Calculated properties

| Crystal | Symmetry | System | Functional | Upper cut-off frequency enclosing 50% of the integrated spectral thermal conductivity κ(ω) [cm^-1] | Upper cut-off frequency enclosing 90% of the integrated spectral thermal conductivity κ(ω) [cm^-1] |
|---|---|---|---|---|---|
| CuIn5Se8 | P-42m | at 300 K | r²SCAN+rVV10 | 30 | 62 |